Calculated properties

| Formula | Symmetry | System | measured | Functional | Remark | Result |
|---|---|---|---|---|---|---|
| Nb2AlC MAX phase | P6_3/mmc, no. 194 | gold-for-aluminum substitution (Au_Al), 1/8 substitution | - | PET-OMat-S (machine-learned potential) | - | substitution energy 0.4 eV |
| AuCu6Ga | P-6m2 | neutral Cu vacancy (site 2 of 2), 24-atom cell, from the pure elements | - | r²SCAN-L | doubtful: it includes the strain energy of another functional's geometry | formation energy 0.6 eV |
| SrAu2SnS4 | I222, no. 23 | (1 0 0)-oriented surface, 9.7 Å thick | - | GGA-PBEsol | - | ionization energy 5.4 eV |
| SrPdAg4 | F-43m | Y substituting for Sr, 1 in 4 | - | HSE | doubtful: the average over energy may be far from the value at the Fermi level itself, and can even change the other way | density of states within about 0.4 eV of the Fermi level 0.274 states/eV per atom |
| Y2Fe3Al | P63/mmc | (10-10) surface, 4.5 Å film | - | r²SCAN | - | density of states within about 0.2 eV of the Fermi level 0.910 states/eV per atom; spin polarisation near the Fermi level -39.59 %; largest spin moment on one atom 2.745 μB |
| Cd5S3SeTe | Imm2, no. 44 | - | - | GGA-PBEsol | - | bulk modulus 55 GPa |
| La5In3 | I4/mcm, no. 140 | - | - | PET-MAD-S 1.6 (machine-learned potential) | without LO-TO splitting | highest zone-center phonon frequency 141 cm-1 |
| Cs2RbAlCl6 | Fm-3m | neutral Rb interstitial, 30-atom cell | - | N12 | doubtful: the moment doesn't fit the electron count, so bands are partly filled on this k-mesh | net spin moment of the cell 0.781 μB; largest spin moment on one atom 0.204 μB |
| VOF3 | P2_1/c, no. 14 | sheet, 1 monolayer | - | HISS | - | electron affinity 5.6 eV |
| RuAl2 | Fddd, no. 70 | silver-for-ruthenium substitution (Ag_Ru), 1/8 substitution | - | mBEEF | doubtful: it includes the strain energy of another functional's geometry | substitution energy 3.3 eV |
| Mg4Au3Ga | P4/mmm, no. 123 | - | - | GGA-PBEsol | - | bulk modulus 79 GPa |
| MnFeAs | P-62m, no. 189 | (10-10)-oriented surface, 10.7 Å thick | - | HISS | - | density of states within about 0.2 eV of the Fermi level 0.298 states/eV per atom; spin polarisation near the Fermi level 18.63 %; largest spin moment on one atom 4.142 μB |
| 2H-NbS2 | - | - | - | rVV10 | - | density of states within about 0.4 eV of the Fermi level 0.729 states/eV per atom |
| HfZr2AuN | P4/mmm, no. 123 | - | - | HSE | - | density of states within about 0.4 eV of the Fermi level 0.438 states/eV per atom; shear modulus (Hill average) 96.93 GPa; Young's modulus (Hill average) 245.9 GPa; energy of mixing from Hf3AuN and Zr3AuN in the Pm-3m structure -2.383 meV/atom; Poisson's ratio (Hill average) 0.269; longitudinal speed of sound in a polycrystal 5.275 km/s |
| SrCa2Au | P4mm, no. 99 | - | - | r²SCAN | - | volume 35 Å³/atom |
| VAu | P2_1/m, no. 11 | (0 1 0)-oriented surface, 8.2 Å thick | - | rMGGAC | - | density of states within about 0.2 eV of the Fermi level 0.738 states/eV per atom |
| La8P4S3 | C2/m, no. 12 | neutral sulfur-site vacancy (V_S) (site 1 of 2), vs. pure elements, 30 atoms/cell | - | HSE | doubtful: it includes the strain energy of another functional's geometry | formation energy 5.1 eV |
| ilmenite MgTiO3 | - | tin-for-titanium substitution (Sn_Ti), 1/8 substitution | undoped MgTiO3 (R-3): band gap 3.7 eV (298 K) | HSE | - | theoretical widest gap near the Fermi level 5.352 eV; theoretical gap between filled and empty levels 5.352 eV |
| Ca3ZnO4 | Pmn2_1, no. 31 | neutral oxygen-site vacancy (V_O) (site 2 of 3), vs. pure elements, 32 atoms/cell | - | r²SCAN+D4 | - | formation energy 5.6 eV |
| Ti2Ni3Si4 | P-3m1, no. 164 | (11-20)-oriented surface, 3.8 Å thick | - | HSE | doubtful: it includes the strain energy of another functional's geometry | surface energy 1.8 J/m2 |
| ScNiAl2 | Cmcm, no. 63 | (0 0 1)-oriented surface, 13.3 Å thick | - | HSE | doubtful: it includes the strain energy of another functional's geometry | surface energy 2.1 J/m2 |
| Ag5F4Br | I4/m, no. 87 | (1 0 0)-oriented surface, 11.7 Å thick | - | GGA-PBEsol | - | electron affinity 5.4 eV |
| Sn3Ge2 | I-4m2, no. 119 | neutral germanium antisite on the tin site (Ge_Sn) (site 2 of 3), 30-atom supercell, Sn-rich conditions | - | GGA-PBEsol | - | formation energy 0.0 eV |
| Ga3AlBAs5 | Cm, no. 8 | (0 1 0)-oriented surface, 7.7 Å thick | - | HSE | - | theoretical smallest direct gap 1.531 eV |
| Cu2InGaSe2Te2 | C2, no. 5 | (1 0 0)-oriented surface, 5.9 Å thick | - | r²SCAN | - | theoretical band gap 1.1 eV |
| Ti2Ag3 | P4/nmm, no. 129 | (1 1 0)-oriented surface, 4.7 Å thick | - | PBEsol+SOC | - | net magnetic moment 0.4 μB/atom |
| Ru4IrNi2 | P3m1, no. 156 | - | - | SevenNet-0 (machine-learned potential) | - | formation energy 0.1 eV/atom |
| V5MnSi2 | P-4m2, no. 115 | neutral vanadium antisite on the manganese site, 32 atoms per supercell | - | HSE | - | density of states within about 0.4 eV of the Fermi level 0.632 states/eV per atom |
| Si7C | Pm | - | - | HSE | - | density of states within about 0.4 eV of the Fermi level 0.037 states/eV per atom |
| K2HfH4F2 | Amm2, no. 38 | - | - | HSE | - | theoretical band gap 4.9 eV |
| HfRhPtZn | I-4m2, no. 119 | gold-for-platinum substitution (Au_Pt), 1/8 substitution | - | r²SCAN+rVV10 | - | substitution energy 1.3 eV |
| Cs3PS3 | R3m | - | - | GGA-PBEsol | - | volume 33 Å³/atom |